Calculated properties

zinc-blende SiGe (F-43m); r²SCAN (remark: doubtful: it includes the strain energy of another functional's geometry); formation energy: 0.02 eV per atom
In5GaAl2As6Sb2 (Pm); PET-MAD-S 1.6 (machine-learned potential); formation energy: -0.35 eV per atom
alpha-cristobalite silicon dioxide (P4<sub>1</sub>2<sub>1</sub>2); GGA-PBE (remark: doubtful: it includes the strain energy of another functional's geometry); formation energy: -2.81 eV per atom [observed: formation enthalpy -907.8 kJ/mol, or -3.136 eV/atom (alpha cristobalite, 298 K)]
In8Te3Se3S2 (Pm); PBE+D3(BJ); formation energy: -0.40 eV per atom